Calculations on the reaction Al* + 3 F* + 2 Hhfac(g) → Al vacancy + AlF(hfac)2(g) + 2 HF(g) at a top Al atom (originally bonded to 5 F) on α-AlF3(01-12) at its fivefold-coordinated site (surface unit cell of 1.92 nm²) with r2SCAN+rVV10 (remark: this method missed its lab check on which materials etch) yield an overall reaction energy per atom removed of 4.62 eV.
With ωB97M-V//r2SCAN+rVV10, we obtain for the reaction Al* + 3 HCl(g) + 2 NH3(g) → Al vacancy holding 3 H + AlCl3(NH3)2(g) at a top Al atom (originally bonded to 3 O) on unmodified α-Al2O3(0001) surface (surface unit cell of 1.37 nm²) (remark: not checked against measurements) an overall reaction energy per atom removed of -3.87 eV.
Calculations on the etch reaction ZrF4(s) + 4 HCl(g) → ZrCl4(g) + 4 HF(g) of ZrF4(s) (C2/c) with rev-vdW-DF2//r2SCAN+rVV10 (remark: only r2SCAN+rVV10 has a lab check's verdict) yield an overall reaction energy per atom removed of 2.78 eV.